{"compound": "CdIn4As4S", "space_group": "R3m, #160", "method": "GGA-PBEsol", "formation enthalpy [eV per atom]": -0.3}
{"compound": "Sr-Rh-Sn compound SrRhSn", "space_group": "P4/nmm, #129", "method": "AM05", "remark": "doubtful: it includes the strain energy of another functional's geometry", "formation enthalpy [eV per atom]": -0.6}